Calculated properties

When Sn₂FeSc₂ (No. 12) is calculated with DFT-r2SCAN, the electrons per atom (filled shells, Sn 5p) is 3.3 and the band centre from the Fermi level (filled shells, Sn 5p) is -2.87 eV.

We ran DFT-r2SCAN on YScMg (I4mm) and found that its interband ε2 (0.5 eV) is 60, its interband ε2 (0.75 eV) is 40, its interband ε2 (1 eV) is 30, its interband ε2 (1.25 eV) is 23, its interband ε2 (1.5 eV) is 17 and its interband ε2 (2 eV) is 22.

When InPt₉Ta₂ (No. 123) is calculated with DFT-r2SCAN, the mean Bader charge (Ta) is 1.86 e, the mean Bader charge (Pt) is -0.53 e and the mean Bader charge (In) is 1.04 e.

When Sn₅Pt₄ (No. 194) is calculated with DFT-r2SCAN, the mean Bader basin volume (Pt) is 23.0 Å³ and the mean Bader basin volume (Sn) is 19.5 Å³.